gas-phase dissociation HfF2(NMe2)⁺ → HfF(NMe2) + F⁺ / ωB97M-V//ωB97X-D3(BJ) (remark: not checked against measurements) / D(0 K) 17.31 eV
gas-phase fragmentation of precursor ion Ge(NH2)2⁺ to product ion Ge(NH2)⁺ and neutral NH2 / ωB97M-V//ωB97X-D3(BJ) (remark: not checked against measurements) / D(0 K) 1.67 eV
the gas-phase dissociation TaMe3⁻ → TaMe2 + CH3⁻ / ωB97M-V//ωB97X-D3(BJ) (remark: not checked against measurements; a ground state's spin is unsure) / D(0 K) 3.28 eV
Ni(CO)2 + N2⁺ product channel in the gas-phase dissociation of Ni(CO)2(N2)⁺ / ωB97M-V//ωB97X-D3(BJ) (remark: not checked against measurements; far from the other functionals; the double hybrid and the other functionals disagree) / D(0 K) 9.24 eV
RuClBr2⁺ → Cl⁺ + RuBr2 in the gas phase / ωB97M-V//ωB97X-D3(BJ) (remark: not checked against measurements; a ground state's spin is unsure) / D(0 K) 5.95 eV
gas-phase dissociation CH2CHO⁺ (rearranged) → HCO⁺ + CH2, parent molecule: vinoxy radical / ωB97M-V//ωB97X-D3(BJ) (remark: not checked against measurements) / D(0 K) 3.43 eV
the gas-phase dissociation Ga(allyl)⁻ (rearranged) → Ga + allyl⁻ / ωB97M-V//ωB97X-D3(BJ) (remark: not checked against measurements; more diffuse functions might bind the anion more; the ion is at best metastable) / D(0 K) 1.70 eV
gas-phase dissociation Mo(NtBu)(NMe2)2⁺ → Mo(NtBu)(NMe2) + NMe2⁺ / ωB97M-V//ωB97X-D3(BJ) (remark: not checked against measurements; a ground state's spin is unsure; the ion is taken intact, though it has a lower isomer) / D(0 K) 6.26 eV